Calculated properties

| Crystal | Case | Functional | Remark | Result |
|---|---|---|---|---|
| atomic H adsorbed on Ni/Si-terminated NiSi(111) precovered with 0.6 iPr-dad per nm² | 1.54 nm² cell, iPr-dad: 1,4-diisopropyl-1,4-diazabutadiene | RPBE//rev-vdW-DF2 | the same calculation in rev-vdW-DF2 missed its lab check on clean surfaces | formation energy with H2(g) as the reference state -0.50 eV |
| SiCl2I* → SiCl2* + I* on the Mo/Si-terminated (110) surface of tetragonal MoSi2 | - | rev-vdW-DF2 | this method missed its lab check; the top lies below the separated reactants or products | forward activation barrier from the adsorbed reactant 0.08 eV |
| [Fe(HP2O7)(OH)(H2O)3]⁻ anion in water | octahedral, sextet, ligand bound by 2 phosphoryl O, protonated at phosphoryl O; ligand, in any protonation state: pyrophosphate | ωB97M-V/SMD//B3LYP-D4 with no outer waters | - | Fe partial atomic charge (IAO) 1.89 e; IAO-derived net charge of bound HP2O7 -2.48 e; mean net charge per inner-sphere water molecule in the intrinsic atomic orbital basis 0.07 e; OH ligand charge (IAO) -0.63 e; q_IAO(most positive H) 0.438 e; spin density condensed to the iron atom 4.30 |
| the reactant complex of the gas-phase abstraction Rh(C2H4)2(acac) + H → Rh(CH3C(O)CHC(CH2)O)(C2H4)2 + H2 | doublet; acac: acetylacetonate | ωB97X-D3(BJ) | - | ΔS(298 K, 1 bar) relative to separated reactants -88.8 J/(mol K); Rh–H bond length (additional bond between the reactants) 1.58 Å; Rh–H Mayer BO (additional inter-reactant bond) 0.82; C–H bond length (additional bond between the reactants) 2.12 Å; C–H Mayer BO (additional inter-reactant bond) 0.12; sum of Hirshfeld charges on the atoms of the first reactant 0.06 e |
| substitutional C on the Si sublattice at the (211) twin boundary in C11b WSi2 | solute swapped for a Si atom 0.2 Å from the plane of the boundary, one per 0.85 nm² of boundary area | r²SCAN | not checked against measurements; the solute relaxes over 1 Å off that site | ΔE_seg from a substitutional site in bulk WSi2 (negative = attractive) -0.58 eV |
| substitutional W–S vacancy complex, with W at the Mo site, in freestanding monolayer 2H-MoS2 | - | HSE06 | such sites, shapes and spins missed their lab check | net spin magnetic moment (q = +1) 1 Bohr magnetons; shortest W–S bond length, charge state +1 2.36 Å; Bader (QTAIM) charge of the W atom, q = +1 1.34 e; net spin magnetic moment (q = 0) 0.0 Bohr magnetons; shortest W–S bond length, charge state 0 2.37 Å; Bader (QTAIM) charge of the W atom, q = 0 1.30 e |
| Si0.5Ge0.5(100)-(2×1), with one H on each dimer atom, then modified (added HF: 0.8 per nm²) | recoil ejection of SiHF from the surface, kick along the outward normal to the group SiHF as a whole, which has 2 Si-Si bonds to the surface and whose Si lies 1.47 Å below the highest atom, 1.22 nm² cell at 0 K | r²SCAN | - | mean length of its Si-Si bonds to the surface (before the kick) 2.34 Å; Si-H bond length within the group (before the kick) 1.48 Å; Si-F bond length within the group (before the kick) 1.63 Å; pre-recoil total Bader charge of the fragment -0.03 e |
| gas-phase dissociative electron attachment e⁻ + Hmmp → mmp + H⁻ | parent molecule: 1-methoxy-2-methyl-2-propanol, mmp: 1-methoxy-2-methyl-2-propoxyl radical | B2GP-PLYP-D3(BJ)//ωB97X-D3(BJ) | not checked against measurements | thermochemical threshold at 0 K 3.98 eV |